Q: What does BEEF-vdW give for Sc₄SbTeSeS [P2/m]?
A: The DOS near E_F (about ±0.2 eV) is 0.527 states/eV per atom.

Task: estimate the BEEF-vdW result for Zr₂TiRh₃ [Immm].
Answer: DOS near E_F (about ±0.2 eV) 0.512 states/eV per atom

Task: estimate the SCAN result for Mg3YTe4 [Cmmm].
Answer: DOS near E_F (about ±0.2 eV) 0.359 states/eV per atom

Task: estimate the r2SCAN+rVV10 result for Ni₂AgCu₅ [Pmm2].
Answer: DOS near E_F (about ±0.2 eV) 0.485 states/eV per atom